First-principles data

## ordered RbSrAs$_{0.5}$Sb$_{0.5}$ (P4mm, no. 99)
DFT-PBEsol results
softest optical mode frequency at q = 0 (negative if unstable): 26.11 cm⁻¹